Calculated properties

- Cu2BaO2 [I41/amd, tetragonal]: r²SCAN+D4 effective mass of electrons 0.37 m_e
- Ge3Sn2S2Te3 [R3m]: DFT (PBEsol) (remark: doubtful: the gap is so narrow that the bands may be inverted) effective mass of electrons 0.31 m_e
- Hg3BeS2Se2 [R3m, rhombohedral]: HLE16 effective mass of electrons 0.11 m_e
- Sr3BaO4 [Pm-3m, cubic]: DFT (r2SCAN) effective mass of electrons 0.51 m_e
- PbCO3 [Pmmn, orthorhombic]: DFT (PBEsol) effective mass of electrons 1.73 m_e
- Sn2YNaO6 [P4/mmm, tetragonal]: r²SCAN+rVV10 effective mass of electrons 0.26 m_e
- C14H14N4O6 [P-1, triclinic], at 4.5 GPa: r²SCAN+D3(BJ) effective mass of electrons 2.58 m_e
- CdLiLaAs2 [P3m1, trigonal]: DFT (LDA) (remark: doubtful) effective mass of electrons 0.47 m_e
- SrGeBr6 [R-3m, rhombohedral]: DFT (PBEsol) effective mass of electrons 0.26 m_e
- C2Cl4N3P [Cmcm], -3% uniaxial strain along [001], other dimensions held: r²SCAN+D3(BJ) (remark: doubtful) effective mass of electrons 3.43 m_e
- S [P21/c, monoclinic], at 2 GPa: AK13 effective mass of electrons 1.53 m_e
- C6H8P2 [P21/c, monoclinic]: HSE06+D3 effective mass of electrons 0.51 m_e
- H6VO3F3 [R3m, rhombohedral], at 3 GPa: v2-sregTM (remark: doubtful) effective mass of electrons 8.18 m_e
- TaLaBa2O6 [R-3, rhombohedral], under uniaxial strain of +1.5% in the [1-100] direction: DFT (PBEsol) (remark: doubtful) effective mass of electrons 0.74 m_e
- CaAsP [Pna21, orthorhombic]: hybrid DFT (HSE06) effective mass of electrons 0.78 m_e
- AlAuSe2 [I-42d, tetragonal]: hybrid DFT (HSE06) effective mass of electrons 0.11 m_e
- B3NP2 [P3m1]: DFT (PBEsol) effective mass of electrons 0.41 m_e
- La2NaO3H [Immm, orthorhombic]: rVV10 effective mass of electrons 0.83 m_e
- CrLiKO4 [I-4, tetragonal], (001) plane strained biaxially by +1%: DFT (r2SCAN) effective mass of electrons 4.58 m_e
- LaCuOS [P4/nmm]: DFT (r2SCAN) effective mass of electrons 0.62 m_e
- NaLi2AcP2 [P-3m1]: WC effective mass of electrons 0.41 m_e
- Sr5N2Se2 [C2/m], +3% biaxial strain in the (001) plane, other dimensions held: DFT (PBEsol) effective mass of electrons 0.21 m_e
- CsKNa2Mg4Bi4 [I4mm]: DFT (PBEsol) (remark: doubtful: the gap is so narrow that the bands may be inverted) effective mass of electrons 0.05 m_e
- 36H-SiC [P3m1]: GFN1-xTB (tight binding) effective mass of electrons 0.75 m_e [experimental value: SiC (phase not stated): electron mass 0.6 m_e]